Compound  Symmetry  Case  Functional  Result
rutile (TiO2)  -  -  derived from HSE06, and from the study of self-trapping (r2SCAN, with the carrier's self-interaction removed), with any spin-orbit correction  computed band gap, with any spin-orbit shift, less the depth of the self-trapped electron's level 2.73 eV
Ga3Ru(NO2)4(NO3)16  C2  -  r2SCAN+rVV10  energy of formation -0.4 eV/atom
orthorhombic perovskite CrScO3  -  -  HSE06  computed least direct gap 4.34 eV
SnZnSbP  Cc  -  r2SCAN  volume 27 Å³/atom
Ga7Ni3  Im-3m  -  r2SCAN  volume 15 Å³/atom
HgZn11Mo12O48  C2  -  r2SCANh  net moment 0.0 μB/atom
Pd(NO3)2  P21/c  -  r2SCAN+rVV10  density 3.63 g/cm³; energy above competing phases -32 meV/atom; cohesive energy 3.81 eV/atom
Mo5GdO8  P2_1/c  (011) surface plane  r2SCAN  work function 3.0 eV
ZrCuSiAs-type ZnLaAsO  -  -  an optimally tuned hybrid (PBE-based, with a spin-orbit correction)  computed excess of the least direct gap over the band gap, by the optimally tuned hybrid 0.00 eV
YCa  R-3m  -  r2SCAN  energy of formation 0.0 eV/atom
Mn7Ba24SiO40  I-4m2  -  r2SCAN+U  energy of formation -2.7 eV/atom
Ni3Zr2As3  Pnma  -  r2SCAN  density 7.88 g/cm³; energy above competing phases -34 meV/atom; cohesive energy 5.10 eV/atom; states at Fermi level 0.51 per eV per atom
NbTi2C2  C2/m  -  r2SCAN  bulk modulus 209 GPa
AgSrSb  P6_3/mmc  -  r2SCAN  computed band gap 0.2 eV
ZnLaCsTe3  Cmcm  -  HSE06  net moment 0.0 μB/atom
SnZrSrBaO6  F-43m  -  r2SCAN+rVV10  energy of formation -3.1 eV/atom